* a-Sn-Zn-O (Sn:Zn = 1:2) containing an H_i defect, 154-atom model no. 5: HSE06 (relaxed in HSE06) + transition-state theory with r²SCAN prefactors (remark: a learned potential made the glass; the activation energy is too high, to judge by measurements on In-Ga-Zn oxides) activation energy of the defect's diffusivity (charge +1, 100 to 400 °C) 1.05 eV, log10 of the diffusivity's Arrhenius prefactor in cm²/s (charge +1, 100 to 400 °C) -1.4
* a-Ga-Zn-O (Ga:Zn = 1:5) containing an H_i defect, 150-atom model no. 2: HISS + transition-state theory with r²SCAN prefactors (remark: a learned potential made the glass; the activation energy is too high, to judge by measurements) activation energy of the defect's diffusivity (charge +1, 100 to 400 °C) 1.69 eV, log10 of the diffusivity's Arrhenius prefactor in cm²/s (charge +1, 100 to 400 °C) -0.3
* an O vacancy in amorphous InGaZnO4 (cooled at 270 K/ps), 168-atom sample no. 8: HSE06 + transition-state theory with r²SCAN prefactors (remark: a learned potential made the glass; not checked against measurements; corrected for the glass's own relaxation) activation energy of the defect's diffusivity (charge +2, 100 to 400 °C) 1.13 eV
* amorphous indium tin zinc oxide (In:Sn:Zn = 4:1:1 in atomic ratio) with interstitial hydrogen, 150-atom model no. 2: HSE06 (relaxed in HSE06) + transition-state theory with r²SCAN prefactors (remark: a learned potential made the glass; the activation energy is too high, to judge by measurements on In-Ga-Zn oxides) activation energy of the defect's diffusivity (charge +1, 100 to 400 °C) 1.14 eV, log10 of the diffusivity's Arrhenius prefactor in cm²/s (charge +1, 100 to 400 °C) -1.4